Calculations on a freestanding sheet of Mo2SeS3 (uniaxial strain of +1.6% parallel to the shortest primitive vector, no Poisson relaxation) with HSE06@PBE yield a calculated direct band gap of 2.144 eV. With PBE0@PBE, we obtain for ZrHfGe2O8 (I-4m2, tetragonal) (-4.5% (001) biaxial strain, out-of-plane dimension fixed) a calculated direct band gap of 7.348 eV.